{"formula": "hydroxylated monoclinic HfO2(001), with 7.6 bridging OH per nm²", "case": "Cl atom (bonded to B, and to Hf of the surface) of intact adsorbed BCl3, coverage 0.95 per nm²", "xc": "HSE06 ΔSCF on r2SCAN+rVV10 geometries", "remark": "its lab check passed, but had no case like this", "Cl 2p3/2 BE (vs. E_vac of the adsorbate-free surface, one-point calibration to experiment) [eV]": 204.40}
{"formula": "gallium nitride (GaN)", "case": "Fe_Ga–Li_Ga pair, charge +1, spin 3, about Cs symmetry, nucleus: Ga with 4 N at 1.93 to 1.96 Å, 3.2 Å from the atom with the most spin, mean of 2 alike, the higher in isotropic coupling's size of 2 such", "xc": "DFT-HSE06", "remark": "may be spin-contaminated; the isotropic part lacks core polarization", "isotropic hf interaction constant a of ⁶⁹Ga [MHz]": 14.0, "⁶⁹Ga anisotropic hyperfine parameter b (A∥ = a + 2b) [MHz]": 1.44}
{"formula": "amorphous In-Ga-Zn oxide (In:Ga:Zn = 1:2:1)", "case": "Ga atom (bonded to 5 O; 4.00 Å from the defect) at an O vacancy with one H 2.4 Å away (charge -1; as H on metal; the missing O was bonded to 3 Ga; the metals nearest to the vacant site are Ga at 1.4 Å, Zn at 2.0 Å, Ga at 2.3 Å, Zn at 3.0 Å and Ga at 3.2 Å)", "xc": "HSE06 on r2SCAN geometries", "remark": "such values missed their lab check; a learned potential made the glass; metals trap two of the electrons, and in HSE06 such forms are almost never as stable as charge +1", "C_Q (e²qQ/h) of ⁷¹Ga [MHz]": -27.6}
{"formula": "amorphous In-Ga-Zn oxide (In:Ga:Zn = 5:1:6)", "case": "O atom (bonded to 1 In and 2 Ga; 2.87 Å from the defect) at an O vacancy holding one H (charge +1; as H on metal; the missing O was bonded to 2 In and 2 Zn; nearest metals Zn at 2.0 Å, In at 2.1 Å, In at 2.1 Å, Ga at 3.7 Å and Ga at 3.7 Å)", "xc": "DFT-r2SCAN", "remark": "such values missed their lab check; a learned potential made the glass; includes a lasting rearrangement of the glass", "C_Q(¹⁷O) [MHz]": 4.34, "EFG tensor asymmetry": 0.30}
{"formula": "gaseous Cr(CO)4(PH3)", "case": "name: tetracarbonyl(phosphine)chromium", "xc": "binary-encounter-Bethe (BEB) theory on G0W0 levels//ωB97X-D3(BJ)", "remark": "not checked against measurements", "total electron impact ionisation cross-section at 50 eV [Å²]": 19.6, "total electron impact ionisation cross-section at 70 eV [Å²]": 21.4, "total electron impact ionisation cross-section at 100 eV [Å²]": 21.5, "total electron impact ionisation cross-section at 200 eV [Å²]": 18.1, "total electron impact ionisation cross-section at 500 eV [Å²]": 11.1, "total electron impact ionisation cross-section at 1000 eV [Å²]": 6.89}
{"formula": "silicon–bromine bond cleavage by HF in aqueous media on a halogen-etched silicon surface modeled as a Si(SiH3)3–Br cluster", "case": "6 further explicit waters, etchant at 1 mol/L, associative path", "xc": "PBE0-D3(BJ)/SMD//B3LYP-D4", "remark": "this method missed its lab check; no saddle was found, so a constrained structure stands in for it", "G(TS1) − G(separated reactants) for Si–F formation at 25 °C [kJ mol⁻¹]": 37.0}
{"formula": "low quartz (silica)", "case": "Tc_Si, charge -1, spin 2, about C2 symmetry, nucleus: Tc with 4 O at 1.93 to 1.97 Å, part of the defect and with the most spin", "xc": "PBEsol on HSE06 geometries", "remark": "transition-metal guests' couplings missed their lab check; the orbital term is left out, and may be large", "isotropic ⁹⁹Tc hyperfine coupling a [MHz]": 31.7, "technetium-99 anisotropic hyperfine coupling b (A∥ = a + 2b) [MHz]": 13.2}
{"formula": "gaseous PbF", "case": "name: lead monofluoride", "xc": "G0W0@ωB97X-D3(BJ)//ωB97X-D3(BJ)", "remark": "not checked against measurements", "binding energy of occupied level 7, counted from the highest, with levels of like energy grouped [eV]": 16.7, "binding energy of occupied level 8, counted from the highest, with levels of like energy grouped [eV]": 33.6}
{"formula": "gas-phase insertion MoH2(EtCp)2 + SiF2 → MoH(SiHF2)(EtCp)2", "xc": "PBE0-D3(BJ)//ωB97X-D3(BJ)", "remark": "the same calculation in ωB97M-V missed its lab check on transition metals' reaction enthalpies", "ΔHr(T = 298 K) [kJ mol⁻¹]": -214.8}
{"formula": "Ni(111) (clean surface)", "case": "ordered monolayer of the carboxylic acid C13H10O2 (R-COOH → RCOO* + ½ H2, R = biphenyl-4-yl), 4.81 molecules per nm², 2 per cell", "xc": "r2SCAN+rVV10 on rev-vdW-DF2 geometries", "remark": "not checked against measurements; uncertain by about 0.2 μB", "ΔM_spin of the FM slab upon adsorption [μB per molecule]": -0.1}
{"formula": "bixbyite yttria", "case": "Ge_Y–H_i pair, charge -1, spin 1/2, on the Y site with 6 O at a mean 2.28 Å, about C1 symmetry, nucleus: Y with 6 O at 2.13 to 2.37 Å, 3.42 Å from the atom with the most spin", "xc": "DFT-HSE06", "remark": "this charge is never the stable one", "N↑ − N↓ in the atom's Voronoi cell [electrons]": 0.038, "s-projected spin magnetization within the atom's PAW sphere [electrons]": 0.001, "p-orbital spin population in the atom's PAW sphere [electrons]": 0.007, "d contribution to the site's PAW-sphere spin magnetisation [electrons]": 0.017, "f-electron spin density integrated over the atomic PAW sphere [electrons]": 0.002}
{"formula": "clean (0001) face of Al2O3 in the alpha phase", "case": "Cl atom (in BCl2; bonded to B) of the adsorbed product of the step BCl3 → BCl2* + Cl*, coverage 0.73 per nm²", "xc": "PBEsol ΔSCF on r2SCAN+rVV10 geometries", "remark": "not checked against measurements; the product may have lower forms", "EB(Cl 2p3/2) − EB(Cl 2p3/2, Cl bonded to B in BCl3 gas) [eV]": -0.15}
{"formula": "polar Pca2₁ Hf0.5Zr0.5O2 with cation-site fractions of 6.25% Sr and 6.25% W", "case": "stress-free, one quasi-random Hf14Zr14Sr2W2O64 cell", "xc": "DFT (LDA)", "remark": "not checked against measurements", "cell length a [Å]": 5.208, "lattice parameter b [Å]": 5.027, "lattice constant c [Å]": 5.045}
{"formula": "second intermediate in the aqueous cleavage of the Si-Si bond of SiH-Si at a corner of a ten-atom cage cut from silicon and capped with H, as on a (111) face (a cluster model of silicon) by NH2O⁻", "case": "3 further explicit waters, etchant at 1 mol/L, associative path; at this point: with the bond broken and a new group on the center", "xc": "ωB97M-V/SMD//B3LYP-D4", "Si-Si Wiberg bond order (bond to the leaving group)": 0.09, "central Si atomic charge (IAO) [e]": 0.66, "leaving Si atom charge (IAO) [e]": -0.28, "Wiberg bond order of the new Si–O bond": 0.67}
{"formula": "protolytic elimination of CH3OH from Si(OCH3)4 + CH3SH to form Si(OCH3)3(SCH3) in the gas phase", "xc": "r2SCAN-D4//ωB97X-D3(BJ)", "remark": "the same calculation in ωB97M-V missed its lab check on activation energies", "Δ‡H at 298 K (singlet PES, referenced to separated reactants) [kJ mol⁻¹]": 114.4}
{"formula": "H-abstraction step Mo((CH3)3CN)2(N(CH3)2)2* → Mo((CH3)3CN)2(CH3NCH2)(N(CH3)2)* + H* on Mo(110) with a CO precoverage of 9.1 per nm²", "case": "1.75 nm² cell", "xc": "RPBE//rev-vdW-DF2", "remark": "it binds differently on the clean surface", "ΔETS relative to the clean surface (gas-phase reference for both) [eV]": 2.22}
{"formula": "Fe monomer on W(100)", "xc": "transition-state theory on r2SCAN+rVV10", "remark": "this method missed its lab check on barriers; the slab's magnetism may be an artefact", "adatom hop rate per path along the easy diffusion direction at 25 °C [s⁻¹]": 4.2e-08, "adatom hop rate per path along the easy diffusion direction at 100 °C [s⁻¹]": 0.00045, "adatom hop rate per path along the easy diffusion direction at 250 °C [s⁻¹]": 18, "adatom hop rate per path along the easy diffusion direction at 400 °C [s⁻¹]": 6200}
{"formula": "ZrC", "sg": "Fm-3m", "case": "Mn on C's site, rich limits set by the pure elements or spontaneous vacancies, ignoring other compounds", "xc": "DFT-r2SCAN", "remark": "not checked against measurements", "Mn impurity formation energy in the Zr-rich limit, referenced to bulk Mn [eV]": 4.61, "Mn impurity formation energy in the C-rich limit, referenced to bulk Mn [eV]": 5.76}
{"formula": "Br at the coincidence interface of Cu(111) with β-Si3N4(0001)", "case": "one solute atom per 0.50 nm², matched at 9:1 surface cells, rotated by 0°, Si3N4 strained by -0.3% and -0.3%", "xc": "RPBE", "remark": "the same calculation in r2SCAN missed its lab check; an idealized interface, with no sites tried inside the Si3N4; the conductor would break within itself first; the fracture surfaces are metastable", "Rice-Wang change in work of separation per solute atom, solute on the Cu fracture surface (negative if embrittling) [eV]": -2.79}
{"formula": "indium gallium oxide (amorphous, 1 In per 1 Ga)", "case": "O atom (bonded to 1 In and 2 Ga; 2.99 Å from the defect) at an O vacancy holding one H (charge -1; as H on metal; the missing O was bonded to 3 In and 1 Ga; nearest metals In at 1.6 Å, Ga at 1.7 Å, In at 2.4 Å, In at 2.4 Å and Ga at 3.6 Å)", "xc": "HSE06 on r2SCAN geometries", "remark": "such values missed their lab check; a learned potential made the glass; metals trap two of the electrons, and in HSE06 such forms are almost never as stable as charge +1", "C_Q(¹⁷O) [MHz]": 6.52}
{"formula": "gaseous RuOF4", "case": "name: tetrafluorooxoruthenium", "xc": "binary-encounter-Bethe (BEB) theory on G0W0 levels//ωB97X-D3(BJ)", "remark": "not checked against measurements", "peak total electron-impact ionisation cross-section [Å²]": 10.4, "E(σ_max) for electron-impact ionization [eV]": 114}
{"formula": "the reaction SiHCl3* → SiCl3* + H* on Si-terminated TaSi2(10-12) precovered with 7.9 Si per nm²", "case": "1.53 nm² cell", "xc": "harmonic transition-state theory on optB88-vdW//rev-vdW-DF2", "remark": "the same calculation in rev-vdW-DF2 missed its lab check on clean surfaces' barriers", "log10 of the forward rate constant in s⁻¹ at 200 °C": 4.5, "log10 of the forward rate constant in s⁻¹ at 300 °C": 5.8, "log10 of the forward rate constant in s⁻¹ at 400 °C": 6.7, "log10 kb (s⁻¹ per site, unit coverages) at 300 °C": 5.9, "reactive sticking coefficient at 300 °C (log10)": -5.2}
{"formula": "the reaction 6 Cu(s) + O3(g) → 3 Cu2O(s)", "xc": "r2SCAN+rVV10//rev-vdW-DF2", "remark": "not checked against measurements", "ZPE-uncorrected reaction energy (electronic energies only) [eV]": -6.23, "Gibbs free energy of reaction at 200 °C and 1 bar partial pressure of each gas [eV]": -5.47, "Gibbs free energy of reaction at 300 °C and 1 bar partial pressure of each gas [eV]": -5.32, "Gibbs free energy of reaction at 400 °C and 1 bar partial pressure of each gas [eV]": -5.18}
{"formula": "first transition state in the aqueous oxidation of the Si-Si bond of Si(SiH3)(OH)2-SiH3 (a cluster model of silicon) by H2O2", "case": "1 further explicit water, etchant at 1 mol/L, multistep oxidation; at this point: Si-O forms and 2 H transfers", "xc": "ωB97M-V/SMD//B3LYP-D4", "Si-Si Wiberg bond order (bond to the leaving group)": 0.88, "central Si atomic charge (IAO) [e]": 1.09, "leaving Si atom charge (IAO) [e]": 0.29, "Si-O Wiberg bond order (forming bond)": 0.44}